Calculated properties

Calculations on U3PbTl4O12 (Im-3m) with DFT (r2SCAN) yield a mean Bader basin volume V_Bader of Tl of 26.3 Å^3, a mean Bader basin volume V_Bader of Pb of 19.8 Å^3, a mean Bader basin volume V_Bader of U of 14.2 Å^3 and a mean Bader basin volume V_Bader of O of 14.2 Å^3.

With DFT (r2SCAN), we obtain for RhCrV (P4/nmm) a number of electrons in occupied 3d states per V atom of 3.8, an occupied V 3d band center relative to the Fermi level of -2.51 eV, a number of electrons in occupied 3d states per Cr atom of 5.1, an occupied Cr 3d band center relative to the Fermi level of -2.42 eV, a number of electrons in occupied 4d states per Rh atom of 8.2 and an occupied Rh 4d band center relative to the Fermi level of -3.21 eV.

With DFT (r2SCAN), we obtain for GaRu2Ge (P4/mmm) a bare intraband plasma frequency ħω_p of 7.10 eV, a minimum Drude plasma frequency over polarization directions of 7.01 eV, a lowest volume plasmon energy Ep of 1.67 eV, a width of the transparent window on the high-energy side of the plasmon of 0.00 eV, an absorptance averaged over the solar spectrum in the opaque limit of 40 % and a visible transmittance T_vis at a film thickness of 10 nm of 34 %.

With DFT (r2SCAN), we obtain for Pd5Ge (C2/m) a plasma frequency ωp of 5.09 eV, a root-mean-square Fermi velocity of 5.21 ×10⁵ m/s, a ρ0 × λ of 10.6 ×10⁻¹⁶ Ω m², a minimum plasma energy ħω_p of 4.43 eV, an ωp,max of 5.42 eV and a ρ × λ (best axis) of 8.58 ×10⁻¹⁶ Ω m².